Simulation summary

Calculations on ZrSiS (#129) (+2.4% biaxial strain in the (001) plane) with DFT-PBEsol yield a lowest optical phonon at the zone centre (negative if imaginary) of 123.7 cm⁻¹. With DFT-PBEsol, we obtain for Nb2TiVO8 (C2/m) a calculated band gap of 0.00 eV. Calculations on Co$_2$Pt$_3$PdNi$_2$ (#25) (-3% biaxial strain in the (100) plane) with EAM (force field) yield an energy relative to the unstrained cell of 14.06 meV/atom and a mean in-plane stress, positive in tension of -6.238 GPa. Calculations on YTaO$_4$ (#115) with DFT-PBEsol (remark: doubtful) yield a hole mass (harmonic mean over directions) of 1.321 m_e. Calculations on SnCd$_2$S$_3$ (#139) with DFT-PBEsol (remark: doubtful) yield a density of states within about 0.2 eV of the Fermi level of 0.145 states/eV per atom. With DFT-r2SCAN, we obtain for TaMoS$_2$Te$_2$ (#187) a density of states within about 0.2 eV of the Fermi level of 0.575 states/eV per atom. Calculations on HfSiC$_2$ (#186) (+1.6% biaxial strain in the (0001) plane, other dimensions held) with DFT-PBEsol yield a calculated band gap of 1.14 eV. With r2SCAN+rVV10, we obtain for Ti$_3$MoSi$_3$Ge (#6) (remark: doubtful: it includes the strain energy of another functional's geometry) an energy of formation of -0.42 eV/atom.